First-principles data

When Ti lattice sites left vacant at random in orthorhombic TiSi2 in Cmcm (concentration 9% on the titanium sublattice, 3.0 per 100 sites overall) is calculated with PBEsol, the minimum interatomic distance r_min for Ti-Ti pairs is 3.18 Å, the minimum Ti–Si nearest-neighbor distance is 2.50 Å and the minimum interatomic distance r_min for Si-Si pairs is 2.34 Å.